First-principles data

* Fe in Fm3̄m: r2SCAN+rVV10 (remark: doubtful) electronic density of states near the Fermi level (within about 0.2 eV) 1.577 states/eV per atom, Fermi velocity averaged over the Fermi surface 3.821 10⁵ m/s, Voigt–Reuss–Hill shear modulus 188.5 GPa, Young's modulus (Voigt–Reuss–Hill average) 473.2 GPa, C11 464.0 GPa, C12 251.2 GPa; vs lab value: Fe (Im-3m): shear modulus 81.6 GPa (293 K, soft), Young's modulus 197 GPa (refined iron)
* Ca2FeMoBi4 in P-4m2, at 4.5 GPa: PBEsol electronic density of states near the Fermi level (within about 0.2 eV) 0.653 states/eV per atom, spin polarisation in the vicinity of the Fermi level -16.77 %, highest spin magnetic moment among all atomic sites 2.522 μ_B
* TaCuS₂ in P6₃mc, biaxial ε_∥ = +3%, (0001) plane: r²SCAN (remark: doubtful) electronic density of states near the Fermi level (within about 0.2 eV) 0.029 states/eV per atom
* CeAu₄Si₂ in Cmmm, biaxial ε_∥ = -1.5%, (100) plane: PBE (remark: doubtful) electronic density of states near the Fermi level (within about 0.2 eV) 1.203 states/eV per atom, spin polarisation in the vicinity of the Fermi level 65.39 %, elastic strain energy 4.898 meV per atom
* TaNbS₃Se in P3m1, biaxial ε_∥ = +0.8%, (0001) plane: LDA (VWN) electronic density of states near the Fermi level (within about 0.2 eV) 0.851 states/eV per atom
* MgCu₂ in I4/mmm, +3% axial strain along [100] at fixed cross-section: PBE+D3(BJ) electronic density of states near the Fermi level (within about 0.2 eV) 0.309 states/eV per atom, Fermi velocity averaged over the Fermi surface 10.68 10⁵ m/s, uniaxial stress (tension positive) 2.540 GPa
* V₂NbW₂C₅ in R3̄m, pressure: 10 GPa: PBEsol electronic density of states near the Fermi level (within about 0.2 eV) 0.426 states/eV per atom
* HfTiSi2 in R-3m: r²SCAN electronic density of states near the Fermi level (within about 0.2 eV) 0.203 states/eV per atom, Fermi velocity averaged over the Fermi surface 4.389 10⁵ m/s
* Hf₂Zr₂Si₃Ge in Pm: PBEsol electronic density of states near the Fermi level (within about 0.2 eV) 0.262 states/eV per atom
* NiAs-type CrTe in P63/mmc: revTPSS (remark: not the ground state) electronic density of states near the Fermi level (within about 0.2 eV) 1.211 states/eV per atom, highest spin magnetic moment among all atomic sites 3.348 μ_B; vs lab value: ordered moment 2.45 μB (NiAs type, for Cr)
* NiAs-type MnTe, biaxial ε_∥ = -1%, (0001) plane: PBEsol (remark: doubtful) electronic density of states near the Fermi level (within about 0.2 eV) 0.151 states/eV per atom
* Ru₄SiGe in P6̄m2: PBEsol electronic density of states near the Fermi level (within about 0.2 eV) 1.419 states/eV per atom, spin polarisation in the vicinity of the Fermi level -21.36 %, highest spin magnetic moment among all atomic sites 0.431 μ_B
* B2 RuSc in Pm-3m: r²SCAN electronic density of states near the Fermi level (within about 0.2 eV) 0.824 states/eV per atom, Fermi velocity averaged over the Fermi surface 5.660 10⁵ m/s
* Sn₂SSe₂Te in P3m1: PBE electronic density of states near the Fermi level (within about 0.2 eV) 0.462 states/eV per atom
* Pd₂SeTe in P6̄m2: PBEsol+SOC electronic density of states near the Fermi level (within about 0.2 eV) 0.552 states/eV per atom
* AgCu₃Pd₂Sn₂ in R3m: WC electronic density of states near the Fermi level (within about 0.2 eV) 0.330 states/eV per atom
* LiLaIn6 in P4/mmm, +2% uniaxial strain along [110]: PBEsol electronic density of states near the Fermi level (within about 0.2 eV) 0.487 states/eV per atom
* ZrMoN₂ in P4/mmm: LDA electronic density of states near the Fermi level (within about 0.2 eV) 0.659 states/eV per atom, Fermi velocity averaged over the Fermi surface 5.042 10⁵ m/s
* LiSc₂Ga₂ in P4/mbm, biaxial ε_∥ = +2.4%, (100) plane: r2SCAN+rVV10 (remark: doubtful: the k-mesh, or the interpolation on it, may be too coarse) electronic density of states near the Fermi level (within about 0.2 eV) 0.712 states/eV per atom
* Be₂TaVB₂ in P6̄m2: LDA electronic density of states near the Fermi level (within about 0.2 eV) 0.132 states/eV per atom
* Ce₂CoAgIn in Pmc2₁, biaxial ε_∥ = -1%, (100) plane: PBE electronic density of states near the Fermi level (within about 0.2 eV) 1.825 states/eV per atom, elastic strain energy 1.283 meV per atom, mean in-plane stress σ_∥ (positive = tensile) -0.814 GPa
* Li in Fm-3m: PBEsol electronic density of states near the Fermi level (within about 0.2 eV) 0.497 states/eV per atom, Fermi velocity averaged over the Fermi surface 7.961 10⁵ m/s
* AlNb₂AsS₄ in P3̄m1: PBEsol (remark: doubtful) electronic density of states near the Fermi level (within about 0.2 eV) 0.184 states/eV per atom
* rutile-type TaO₂: revTPSS electronic density of states near the Fermi level (within about 0.2 eV) 0.418 states/eV per atom